DFT results

According to HSE06+D3, AuIn11Si12Se36 (C2) has a volume per atom of 24 A^3/atom. According to r2SCAN meta-GGA, Ti2PdSn (I4/mmm) has a mean surface energy of the equilibrium morphology of 1.51 J m⁻², an equilibrium crystal shape (ECS) flatness of 1, an elongation of the equilibrium crystal habit of 1.14, a particle sphericity from the Wulff construction of 0.92 and a formation energy of a 5-nanometer particle of -0.310 eV per atom. According to r2SCAN meta-GGA, a (110) slab of La2B8O15 (P2/c) has an ionization potential (IP) of 7.0 eV. At the r2SCAN meta-GGA level, SrAl2C2 (P-3m1) (elements: metals) shows a minimum anti-site pair energy of 5.75 eV. At the GGA-PBEsol level, K2MgAlGe2 (P-4m2) shows a volume per atom of 26 A^3/atom. At the the study of adsorption in HSE06 (starting from r2SCAN's structures) level, a (102) slab of AgZn2GaS4 (I-42m) shows a HSE06-calculated oxygen adsorption energy ΔE_O of 2.32 eV, a HSE06-calculated sulfur adsorption energy ΔE_S of 0.81 eV and a HSE06 adsorption energy of O relative to that of S of 1.51 eV. At the GGA-PBEsol level, Ge17Se2 (R-3m) shows a modulus of rigidity of 40 GPa and a modulus of elasticity of 99 GPa. According to r2SCAN meta-GGA, a dilute O solute in ScHf2N (R3m) has a ΔH_sol(O on N site) of -7.52 eV, a ΔH_sol(O on N site) at saturation of -0.51 eV and an O_N defect relaxation volume ΔV_rel of -2.0 Å3. At the GGA-PBEsol level, K2ReO3 (Immm) shows a net magnetization of 0.0 μB/atom. At the r2SCAN meta-GGA level, Y2ThGe2Te (Pmmn) shows a volume per atom of 26 A^3/atom. According to vdW-DF-cx, GdSI (Pmmn) has an E_f of -1.8 eV per atom. According to HSE06 hybrid DFT, BiIrS3 (Pnma) has a calculated band gap of 1.1 eV. According to RPBE, Bi4As3Se (Pm) (remark: on (100)) has a Cdl (RPBE) of 16.2 μF/cm² and a RPBE potential of zero charge U_PZC of -0.85 V. According to r2SCAN+rVV10, RbThSnP3 (Cmcm) has an E_f of -0.7 eV per atom. According to r2SCAN+U, Fe2Ti3O8 (P43212) has an E_f of -2.7 eV per atom. According to r2SCAN+U, W7PoO24 (P-1) has an energy above the convex hull of competing phases of 55 meV atom⁻¹.